Formula	Symmetry	Case	Functional	Remark	Elastic Debye temperature [K]
monoclinic Al1 Ga1 N1 P1	Pm, #6	(1+1) SL	PET-MAD-S 1.6 (machine-learned potential)	-	547.0
TaWMo2As4	Pmm2	-	SevenNet-l3i5 (machine-learned potential)	-	291.5
rhombohedral Ge3 Se2 Sn1 Te2	R3m, #160	(2+2) SL	PET-OMat-S (machine-learned potential)	-	193.3
orthorhombic Hf1 Mo1 Si4 Ti1 W1	Pmm2, #25	(1+1) SL	PET-MAD-S 1.6 (machine-learned potential)	-	379.6
monoclinic La1 Nb2 O8 Sc1	Cm, #8	-	SevenNet-l3i5 (machine-learned potential)	-	410.7
tetragonal Ba2 Se3 Sr2 Te1	P4/mmm, #123	(1+1) SL	PET-OMat-S (machine-learned potential)	-	216.4
monoclinic As2 Co1 Mn1 P2	P2/m, #10	(1+1) SL	SevenNet-0 (machine-learned potential)	-	370.6
tetragonal Al1 Ga1 P2	P-4m2, #115	(2+2) SL	MACE-MPA-0+D3(BJ) (machine-learned potential)	-	437.9
Pd2NiPtGe4	Pm	1 + 1 superlattice	MACE-MPA-0 (machine-learned potential)	-	281.3
InMgSiN3	Cc	-	PET-OMat-S+D3(BJ) (machine-learned potential)	-	610.4
CuAu-I-type Ga2SbAs	-	(1+1) SL	r²SCAN	doubtful: the k-mesh, or the interpolation on it, may be too coarse	302.7
monoclinic Co2 Ge3 Ni2 Si1	Pm, #6	(1+1) SL	MACE-MPA-0 (machine-learned potential)	-	418.9
orthorhombic Ca1 La1 Pb1 Sn5	Pmm2, #25	(1+1) SL	PET-OMat-S (machine-learned potential)	-	178.8
AgIr	P4/nmm	2 + 2 superlattice	GGA-PBE	-	286.6
monoclinic Co2 Cu1 Pt1	P2/m, #10	-	EAM (force field)	-	296.8
orthorhombic As1 Ga1 In1 P1	Pmm2, #25	(1+1) SL	PET-OMAD-S (machine-learned potential)	-	290.5